DFT results

At the r²SCAN ΔSCF on r²SCAN+rVV10 geometries level, a surface Ge atom (bonded to 3 Ge, and to C of the adsorbate; 0.4 Å below the adsorbate-free surface's top heavy atom) beside reacted InMe3 (split into C2H6In (on Ge) and CH3 (on Ge)) on clean (100) surface of germanium with p(2×2) ordering of buckled dimers (coverage 0.78 per nm²) (remark: its lab check passed, but had no case like this; a 3p hole stands in for the 3d one; other products may be lower) shows a core-level Ge 3d5/2 binding energy (from the vacuum level of the adsorbate-free surface, calibrated to one measured line) of 33.75 eV, a core-level Ge 3d5/2 binding-energy shift (relative to the substrate's own line) of -0.05 eV, an initial-state part of the Ge 3d5/2 shift (relative to the substrate's own line) of -0.18 eV and a final-state (screening) part of the Ge 3d5/2 shift (relative to the substrate's own line) of 0.13 eV.